Formula & Case & Theory & Remark & avg. cation Bader charge, cation plane no. 7 [e] & avg. cation Bader charge, cation plane no. 8 [e] \\
\hline
a shorted capacitor of polar (Pca21) Hf0.5Zr0.5O2 (001) between Ti-ended TiN(111) electrodes & 8 cation planes thick, ordered alloy, rock-salt TiN strained to fit the film, abrupt single-domain model, polarization counted from cubic fluorite, polarized from bottom to top, with one added H atom between cation planes 6 and 7 from the bottom, one per 79 Å², neutral cell, planes counted from the interface that the polarization points away from & r2SCAN+rVV10 & not checked against measurements; the film became distorted at an interface & 2.62 & 1.94 \\